{"compound": "diffusion of the interstitial O in bulk NiSi2", "method": "PBEsol", "remark": "the same calculation in r2SCAN missed its lab check", "Em [eV]": 0.74}
{"compound": "RuTi", "space_group": "Pm-3m", "system": "Ta migration by the vacancy mechanism, starting from Ta on Ru's site and a vacancy of Ru, whose lowest pair has Ta moved to Ti's site", "method": "PBEsol on r²SCAN geometries", "remark": "not checked against measurements; an upper bound; activation energies built on it missed their lab check", "migration barrier in all three dimensions [eV]": 3.71, "maximum saddle-point energy of the dopant-moving jumps, with the lowest dopant–vacancy pair as zero [eV]": 1.88}
{"compound": "hafnium diboride (HfB2)", "space_group": "P6/mmm", "system": "rhodium diffusing interstitially", "method": "r2SCAN", "remark": "not checked against measurements", "activation energy for migration within the (001) plane [eV]": 3.02, "upper limit on the migration energy for diffusion in all three dimensions [eV]": 3.64, "ΔE (true interstitial − most stable form, on a host atom's site) [eV]": 2.68, "diffusion barrier between interstitial sites, excluding paths that rest on a host atom's site [eV]": 0.33}
{"compound": "rhenium (Re)", "space_group": "P6_3/mmc", "system": "vacancy-assisted lithium migration, Re-site substitutional–vacancy pair, vacancy also on the Re site", "method": "PBEsol on r²SCAN geometries", "remark": "not checked against measurements", "migration barrier in all three dimensions [eV]": 1.71, "maximum saddle-point energy of the dopant-moving jumps, with the lowest dopant–vacancy pair as zero [eV]": 0.88, "vacancy–solute binding energy, positive for attraction [eV]": 0.15}
{"compound": "MoP", "space_group": "P-6m2", "system": "Ir migration by the vacancy mechanism, on Mo's site, paired with a vacancy of Mo", "method": "optB86b-vdW on r²SCAN geometries", "remark": "not checked against measurements; a structure wasn't relaxed in its final electronic state; a saddle isn't fully relaxed; an upper bound; activation energies built on it missed their lab check", "activation energy for migration within the (001) plane [eV]": 3.90, "upper limit on the migration energy for diffusion in all three dimensions [eV]": 5.52, "maximum saddle-point energy of the dopant-moving jumps, with the lowest dopant–vacancy pair as zero [eV]": 1.60}
{"compound": "diffusion of the pair of substitutional Cu and a vacancy on Si sites in bulk C11b WSi2", "method": "r2SCAN", "remark": "not checked against measurements", "Em [eV]": 0.57}
{"compound": "titanium monosilicide (TiSi)", "space_group": "Pnma", "system": "vacancy-assisted chromium migration, substituting for Ti, with an Ti vacancy partner, cell setting b < c < a", "method": "RPBE on r²SCAN geometries", "remark": "not checked against measurements; activation energies built on it missed their lab check", "migration energy along [010] [eV]": 2.95, "upper limit on the migration energy for diffusion in all three dimensions [eV]": 3.38, "maximum saddle-point energy of the dopant-moving jumps, with the lowest dopant–vacancy pair as zero [eV]": 2.43}
{"compound": "migration of the complex of substitutional S and a vacancy on Rh sites along the Σ3 (112) symmetric tilt grain boundary about [1-10] in CsCl-structured RhAl", "method": "r2SCAN", "remark": "not checked against measurements", "migration barrier along [1-10] [eV]": 3.76}
{"compound": "tungsten carbide (WC)", "space_group": "P-6m2", "system": "rhodium diffusing interstitially", "method": "PBEsol on r²SCAN geometries", "remark": "not checked against measurements", "activation energy for migration within the (001) plane [eV]": 0.92, "upper limit on the migration energy for diffusion in all three dimensions [eV]": 3.77, "transition-state solution energy of Rh, highest saddle, vs. elemental bulk Rh [eV]": 11.59}
{"compound": "diffusion of the pair of substitutional Si and a vacancy on Ta sites along the (11-21) twin boundary in WC-type TaN", "method": "PBEsol", "remark": "not checked against measurements", "migration barrier along [1-100] [eV]": 3.00, "migration barrier along [11-2-6] [eV]": 3.00}
{"compound": "IrAl", "space_group": "Pm-3m", "system": "vacancy-assisted osmium migration, Ir-site substitutional–vacancy pair, vacancy also on the Ir site", "method": "r2SCAN", "remark": "not checked against measurements; the ideal crystal is unstable in this method; an upper bound; activation energies built on it missed their lab check", "migration barrier in all three dimensions [eV]": 6.14, "maximum saddle-point energy of the dopant-moving jumps, with the lowest dopant–vacancy pair as zero [eV]": 5.44}
{"compound": "Al6Re", "space_group": "Cmcm", "system": "interstitial Re", "method": "r2SCAN", "remark": "this method missed its lab check on diffusion in compounds; a lower path may exist", "energy barrier for migration in the a direction, Em [eV]": 1.21, "sum of defect formation energy and migration barrier along a, stoichiometric crystal at 300 °C [eV]": 3.97, "migration barrier along b [eV]": 1.42, "activation energy for diffusion along b (formation + migration), stoichiometric crystal at 300 °C [eV]": 4.19, "migration barrier along c [eV]": 1.63, "defect formation energy plus migration barrier along the c axis, stoichiometric crystal at 300 °C [eV]": 4.39}
{"compound": "niobium nitride (NbN)", "space_group": "P-6m2", "system": "rhodium diffusing interstitially", "method": "RPBE on r²SCAN geometries", "remark": "not checked against measurements", "activation energy for migration within the (001) plane [eV]": 2.00, "migration barrier in all three dimensions [eV]": 2.68, "transition-state solution energy of Rh, highest saddle, vs. elemental bulk Rh [eV]": 11.56}
{"compound": "niobium disilicide (NbSi2)", "space_group": "P6_222", "system": "tungsten diffusing interstitially", "method": "PBEsol on r²SCAN geometries", "remark": "not checked against measurements", "migration barrier in all three dimensions [eV]": 0.77, "transition-state solution energy of W, highest saddle, vs. elemental bulk W [eV]": 6.07}
{"compound": "zincblende zinc sulfide", "system": "arsenic diffusing interstitially, path: the lowest for long-range travel, charge -1", "method": "r2SCAN", "remark": "not checked against measurements", "migration energy [eV]": 0.58}
{"compound": "rhodium silicide (RhSi)", "space_group": "Pnma", "system": "iridium diffusing interstitially, short axis b, intermediate axis a, long axis c", "method": "r2SCAN", "remark": "not checked against measurements", "migration energy along [010] [eV]": 1.31, "migration barrier in all three dimensions [eV]": 2.37, "transition-state solution energy of Ir, highest saddle, vs. elemental bulk Ir [eV]": 4.19, "ΔE (true interstitial − most stable form, on a host atom's site) [eV]": 0.30, "diffusion barrier between interstitial sites, excluding paths that rest on a host atom's site [eV]": 1.87}